| formula | symmetry | case | theory | remark | density of electronic states g(E) within roughly 0.4 eV on either side of the Fermi level [states/eV per atom] |
|---|---|---|---|---|---|
| In5Sn | R32, #155 | - | PBEsol | doubtful | 0.536 |
| Rh3Al | P4/mbm, #127 | Ag substitutional on Rh (12-fold site), 1/24 substitution | HISS | - | 0.457 |